First-principles data

DFT-PBEsol run on Ta2RuNi (P4/mmm) finished: density of states within about 0.2 eV of the Fermi level = 0.833 states/eV per atom, mean Fermi velocity = 4.946 10⁵ m/s, shear modulus (Hill average) = 69.06 GPa, Young's modulus (Hill average) = 189.6 GPa, elastic constant C11 = 288.0 GPa, elastic constant C12 = 227.5 GPa
DFT (LDA) run on PtSn2 (Pnnm) finished: density of states within about 0.2 eV of the Fermi level = 0.506 states/eV per atom
LAK run on LaScSi (I4/mmm) finished: density of states within about 0.2 eV of the Fermi level = 1.103 states/eV per atom
DFT-PBEsol run on Ta6NiPt3 (Amm2), +1.5% biaxial strain in the (100) plane finished: density of states within about 0.2 eV of the Fermi level = 0.780 states/eV per atom, energy relative to the unstrained cell = 8.830 meV/atom, mean in-plane stress, positive in tension = 5.556 GPa
DFT (LDA) run on ScTaN2 (R3m) finished: density of states within about 0.2 eV of the Fermi level = 0.064 states/eV per atom
rev-vdW-DF2 run on OsB (I41md) finished: density of states within about 0.2 eV of the Fermi level = 0.542 states/eV per atom, mean Fermi velocity = 3.848 10⁵ m/s
DFT (r2SCAN) run on NbW2Mo2C5 (P3m1) finished: density of states within about 0.2 eV of the Fermi level = 0.269 states/eV per atom
WC run on Ga3SeS (P2/m) finished: density of states within about 0.2 eV of the Fermi level = 0.268 states/eV per atom
DFT-PBEsol run on ZrRhPt (P63/mmc), on the lattice of TiRhPt finished: density of states within about 0.2 eV of the Fermi level = 0.526 states/eV per atom, Drude plasma energy (mean over directions) = 3.888 eV, Drude plasma energy (in the basal plane) = 3.606 eV, Drude plasma energy (along c) = 4.398 eV, resistivity times mean free path, ρλ (mean over directions) = 14.15 10⁻¹⁶ Ω m², resistivity times mean free path, ρλ (in the basal plane) = 18.41 10⁻¹⁶ Ω m²
hybrid DFT (HSE06) run on SrIrAl4Si2 (P4/mmm), on the lattice of CaIrAl4Si2 finished: density of states within about 0.2 eV of the Fermi level = 0.157 states/eV per atom
DFT (r2SCAN) run on Ga2Al2N3As (P3m1), +1% biaxial strain in the (0001) plane finished: density of states within about 0.2 eV of the Fermi level = 0.089 states/eV per atom, energy relative to the unstrained cell = 1.839 meV/atom, mean in-plane stress, positive in tension = 2.438 GPa
N12 run on Ag2Te2S (C2/m) finished: density of states within about 0.2 eV of the Fermi level = 0.471 states/eV per atom